| Crystal | Symmetry | Case | Method | Remark | Result |
|---|---|---|---|---|---|
| TiRuSi | Ima2 | r2SCAN structure, axes c < a < b | r²SCAN+SOC + Boltzmann transport with a constant relaxation time | the same calculation in r2SCAN missed its lab check on Hall coefficients for a constant mean free path; a component's sign depends on the scattering that is assumed; so anisotropic that a polycrystal's value can lie far from the mean | initial slope dρ_H/dB of the ordinary Hall resistivity for B ∥ a at 295 K (negative if electron-like) -4.07 ×10⁻¹⁰ m³/C; ordinary RH at 295 K (H ∥ b, low-field limit, negative if electron-like) 8.10 ×10⁻¹⁰ m³/C; 295 K low-field ordinary Hall coefficient (B along c, electrons negative, holes positive) -4.98 ×10⁻¹⁰ m³/C; directionally averaged low-field Hall coefficient R0 at T = 295 K -0.315 ×10⁻¹⁰ m³/C |
| Rh3Te4 | C2/m | r2SCAN structure, axes b < c < a | LAK + Boltzmann transport with a constant relaxation time | the same calculation in r2SCAN missed its lab check on Hall coefficients for a constant mean free path; a component's sign depends on the scattering that is assumed | directionally averaged low-field Hall coefficient R0 at T = 295 K 1.85 ×10⁻¹⁰ m³/C |
| orthorhombic ZrSi₂ | Cmcm | r2SCAN structure, axes c < a < b | HSE06 + Boltzmann transport with a constant relaxation time | the same calculation in r2SCAN missed its lab check on Hall coefficients for a constant mean free path; a component's sign depends on the scattering that is assumed; so anisotropic that a polycrystal's value can lie far from the mean | initial slope dρ_H/dB of the ordinary Hall resistivity for B ∥ a at 295 K (negative if electron-like) -15.5 ×10⁻¹⁰ m³/C; ordinary RH at 295 K (H ∥ b, low-field limit, negative if electron-like) -1.17 ×10⁻¹⁰ m³/C; 295 K low-field ordinary Hall coefficient (B along c, electrons negative, holes positive) -19.8 ×10⁻¹⁰ m³/C; directionally averaged low-field Hall coefficient R0 at T = 295 K -12.1 ×10⁻¹⁰ m³/C |
| cubic Y₄PdGa₁₂ | Im-3m | r2SCAN structure | LAK + Boltzmann transport with a constant relaxation time | the same calculation in r2SCAN missed its lab check on Hall coefficients for a constant mean free path | low-field Hall coefficient R0 at T = 295 K 3.35 ×10⁻¹⁰ m³/C |
| orthorhombic Ca₂MgPd₂ | Immm | r2SCAN structure, axes a < b < c | LAK + Boltzmann transport with a constant relaxation time | the same calculation in r2SCAN missed its lab check on Hall coefficients for a constant mean free path; the mean Hall coefficient's sign depends on the scattering that is assumed | initial slope dρ_H/dB of the ordinary Hall resistivity for B ∥ a at 295 K (negative if electron-like) -0.031 ×10⁻¹⁰ m³/C; ordinary RH at 295 K (H ∥ b, low-field limit, negative if electron-like) -0.890 ×10⁻¹⁰ m³/C; 295 K low-field ordinary Hall coefficient (B along c, electrons negative, holes positive) 0.078 ×10⁻¹⁰ m³/C; directionally averaged low-field Hall coefficient R0 at T = 295 K -0.281 ×10⁻¹⁰ m³/C |
| α-La | - | r2SCAN structure | r²SCAN+SOC + Boltzmann transport with a constant relaxation time | the same calculation in r2SCAN missed its lab check on Hall coefficients for a constant mean free path; the structure isn't fully relaxed; the lattice has imaginary phonons at 295 K in one or more functionals | initial slope dρ_H/dB of the ordinary Hall resistivity for B ∥ a at 295 K (negative if electron-like) -0.368 ×10⁻¹⁰ m³/C; 295 K low-field ordinary Hall coefficient (B along c, electrons negative, holes positive) -2.06 ×10⁻¹⁰ m³/C; directionally averaged low-field Hall coefficient R0 at T = 295 K -0.933 ×10⁻¹⁰ m³/C |
| cubic Ni₂HfGa | Fm-3m | - | r²SCAN + Boltzmann transport with electron-phonon scattering | this method missed its lab check on Hall coefficients for a constant mean free path | low-field Hall coefficient R0 at T = 295 K -0.825 ×10⁻¹⁰ m³/C; μ_Hall (T = 295 K, e-ph scattering only) 1.2 cm²/Vs |
| Nb2C | P-3m1 | r2SCAN structure | HSE06 + Boltzmann transport with a constant relaxation time | the same calculation in r2SCAN missed its lab check on Hall coefficients for a constant mean free path; the lattice has imaginary phonons at 295 K in one or more functionals | initial slope dρ_H/dB of the ordinary Hall resistivity for B ∥ a at 295 K (negative if electron-like) -31.2 ×10⁻¹⁰ m³/C; 295 K low-field ordinary Hall coefficient (B along c, electrons negative, holes positive) -22.4 ×10⁻¹⁰ m³/C; directionally averaged low-field Hall coefficient R0 at T = 295 K -28.3 ×10⁻¹⁰ m³/C |
| NaTl-type LiZn | - | r2SCAN structure | r²SCAN + Boltzmann transport with a constant relaxation time | this method missed its lab check on Hall coefficients for a constant mean free path | low-field Hall coefficient R0 at T = 295 K 0.912 ×10⁻¹⁰ m³/C |
| C15 TaV₂ | - | r2SCAN structure | HSE06 + Boltzmann transport with a constant mean free path | the same calculation in r2SCAN missed its lab check | low-field Hall coefficient R0 at T = 295 K 3.85 ×10⁻¹⁰ m³/C |
| TiP-type ZrAs | P6₃/mmc | r2SCAN structure | LAK + Boltzmann transport with a constant relaxation time | the same calculation in r2SCAN missed its lab check on Hall coefficients for a constant mean free path | initial slope dρ_H/dB of the ordinary Hall resistivity for B ∥ a at 295 K (negative if electron-like) -17.0 ×10⁻¹⁰ m³/C; 295 K low-field ordinary Hall coefficient (B along c, electrons negative, holes positive) -6.22 ×10⁻¹⁰ m³/C; directionally averaged low-field Hall coefficient R0 at T = 295 K -13.4 ×10⁻¹⁰ m³/C |
| spinel CuRh2S4 | Fd-3m | r2SCAN structure | HSE06 + Boltzmann transport with a constant mean free path | the same calculation in r2SCAN missed its lab check; the mean Hall coefficient's sign depends on the scattering that is assumed | low-field Hall coefficient R0 at T = 295 K -3.08 ×10⁻¹⁰ m³/C |
| CaNi2Zn3 | P6/mmm | r2SCAN structure | r²SCAN + Boltzmann transport with a constant relaxation time | this method missed its lab check on Hall coefficients for a constant mean free path; may not be converged; so anisotropic that a polycrystal's value can lie far from the mean | initial slope dρ_H/dB of the ordinary Hall resistivity for B ∥ a at 295 K (negative if electron-like) 1.56 ×10⁻¹⁰ m³/C; 295 K low-field ordinary Hall coefficient (B along c, electrons negative, holes positive) 3.48 ×10⁻¹⁰ m³/C; directionally averaged low-field Hall coefficient R0 at T = 295 K 2.20 ×10⁻¹⁰ m³/C |
| ScPtGa | Pnma | r2SCAN structure, axes b < a < c | HSE06 + Boltzmann transport with a constant relaxation time | the same calculation in r2SCAN missed its lab check on Hall coefficients for a constant mean free path; a component's sign depends on the scattering that is assumed; so anisotropic that a polycrystal's value can lie far from the mean | initial slope dρ_H/dB of the ordinary Hall resistivity for B ∥ a at 295 K (negative if electron-like) 5.94 ×10⁻¹⁰ m³/C; ordinary RH at 295 K (H ∥ b, low-field limit, negative if electron-like) 1.98 ×10⁻¹⁰ m³/C; 295 K low-field ordinary Hall coefficient (B along c, electrons negative, holes positive) 1.46 ×10⁻¹⁰ m³/C; directionally averaged low-field Hall coefficient R0 at T = 295 K 3.13 ×10⁻¹⁰ m³/C |
| BaGe3 | P63/mmc | r2SCAN structure | LAK + Boltzmann transport with a constant relaxation time | the same calculation in r2SCAN missed its lab check on Hall coefficients for a constant mean free path; so anisotropic that a polycrystal's value can lie far from the mean | initial slope dρ_H/dB of the ordinary Hall resistivity for B ∥ a at 295 K (negative if electron-like) -0.572 ×10⁻¹⁰ m³/C; 295 K low-field ordinary Hall coefficient (B along c, electrons negative, holes positive) -23.7 ×10⁻¹⁰ m³/C; directionally averaged low-field Hall coefficient R0 at T = 295 K -8.27 ×10⁻¹⁰ m³/C |
| La3Al | Pm-3m | r2SCAN structure | r²SCAN + Boltzmann transport with a constant mean free path | this method missed its lab check; the lattice has imaginary phonons at 295 K in one or more functionals | low-field Hall coefficient R0 at T = 295 K -1.04 ×10⁻¹⁰ m³/C |
| Hf3AlN | Cmcm | r2SCAN structure, axes a < c < b | LAK + Boltzmann transport with a constant mean free path | the same calculation in r2SCAN missed its lab check; so anisotropic that a polycrystal's value can lie far from the mean | initial slope dρ_H/dB of the ordinary Hall resistivity for B ∥ a at 295 K (negative if electron-like) 15.6 ×10⁻¹⁰ m³/C; ordinary RH at 295 K (H ∥ b, low-field limit, negative if electron-like) 0.817 ×10⁻¹⁰ m³/C; 295 K low-field ordinary Hall coefficient (B along c, electrons negative, holes positive) -1.44 ×10⁻¹⁰ m³/C; directionally averaged low-field Hall coefficient R0 at T = 295 K 4.99 ×10⁻¹⁰ m³/C |
| bcc Sr | - | - | r²SCAN + Boltzmann transport with electron-phonon scattering | this method missed its lab check on Hall coefficients for a constant mean free path | low-field Hall coefficient R0 at T = 295 K 18.0 ×10⁻¹⁰ m³/C; μ_Hall (T = 295 K, e-ph scattering only) 82 cm²/Vs |
| orthorhombic ScRhSi₂ | Pnma | r2SCAN structure, axes b < a < c | HSE06 + Boltzmann transport with a constant relaxation time | the same calculation in r2SCAN missed its lab check on Hall coefficients for a constant mean free path; may not be converged; so anisotropic that a polycrystal's value can lie far from the mean | initial slope dρ_H/dB of the ordinary Hall resistivity for B ∥ a at 295 K (negative if electron-like) -2.89 ×10⁻¹⁰ m³/C; ordinary RH at 295 K (H ∥ b, low-field limit, negative if electron-like) -9.21 ×10⁻¹⁰ m³/C; 295 K low-field ordinary Hall coefficient (B along c, electrons negative, holes positive) 16.7 ×10⁻¹⁰ m³/C; directionally averaged low-field Hall coefficient R0 at T = 295 K 1.54 ×10⁻¹⁰ m³/C |
| monoclinic Hf₂NiP | P2₁/m | r2SCAN structure, axes b < a < c | LAK + Boltzmann transport with a constant mean free path | the same calculation in r2SCAN missed its lab check; a component's sign depends on the scattering that is assumed; so anisotropic that a polycrystal's value can lie far from the mean | directionally averaged low-field Hall coefficient R0 at T = 295 K 4.26 ×10⁻¹⁰ m³/C |
| Ni2Si | Pnma | r2SCAN structure, axes b < a < c | PBEsol + Boltzmann transport with a constant relaxation time | the same calculation in r2SCAN missed its lab check on Hall coefficients for a constant mean free path; the mean Hall coefficient's sign depends on the scattering that is assumed | initial slope dρ_H/dB of the ordinary Hall resistivity for B ∥ a at 295 K (negative if electron-like) 0.609 ×10⁻¹⁰ m³/C; ordinary RH at 295 K (H ∥ b, low-field limit, negative if electron-like) -2.31 ×10⁻¹⁰ m³/C; 295 K low-field ordinary Hall coefficient (B along c, electrons negative, holes positive) 2.85 ×10⁻¹⁰ m³/C; directionally averaged low-field Hall coefficient R0 at T = 295 K 0.383 ×10⁻¹⁰ m³/C |
| B27 TiSi | - | r2SCAN structure, axes b < c < a | LAK + Boltzmann transport with a constant relaxation time | the same calculation in r2SCAN missed its lab check on Hall coefficients for a constant mean free path; a component's sign depends on the scattering that is assumed | initial slope dρ_H/dB of the ordinary Hall resistivity for B ∥ a at 295 K (negative if electron-like) -12.0 ×10⁻¹⁰ m³/C; ordinary RH at 295 K (H ∥ b, low-field limit, negative if electron-like) -26.6 ×10⁻¹⁰ m³/C; 295 K low-field ordinary Hall coefficient (B along c, electrons negative, holes positive) -4.79 ×10⁻¹⁰ m³/C; directionally averaged low-field Hall coefficient R0 at T = 295 K -14.5 ×10⁻¹⁰ m³/C |
| hexagonal Mg₃Ir | P6₃cm | r2SCAN structure | PBEsol + Boltzmann transport with a constant relaxation time | the same calculation in r2SCAN missed its lab check on Hall coefficients for a constant mean free path; the mean Hall coefficient's sign depends on the scattering that is assumed | initial slope dρ_H/dB of the ordinary Hall resistivity for B ∥ a at 295 K (negative if electron-like) 0.814 ×10⁻¹⁰ m³/C; 295 K low-field ordinary Hall coefficient (B along c, electrons negative, holes positive) 3.69 ×10⁻¹⁰ m³/C; directionally averaged low-field Hall coefficient R0 at T = 295 K 1.77 ×10⁻¹⁰ m³/C |
| orthorhombic SrMgPt | Pnma | r2SCAN structure, axes b < a < c | LAK + Boltzmann transport with a constant mean free path | the same calculation in r2SCAN missed its lab check; the mean Hall coefficient's sign depends on the scattering that is assumed | initial slope dρ_H/dB of the ordinary Hall resistivity for B ∥ a at 295 K (negative if electron-like) -2.12 ×10⁻¹⁰ m³/C; ordinary RH at 295 K (H ∥ b, low-field limit, negative if electron-like) 0.887 ×10⁻¹⁰ m³/C; 295 K low-field ordinary Hall coefficient (B along c, electrons negative, holes positive) -3.25 ×10⁻¹⁰ m³/C; directionally averaged low-field Hall coefficient R0 at T = 295 K -1.50 ×10⁻¹⁰ m³/C |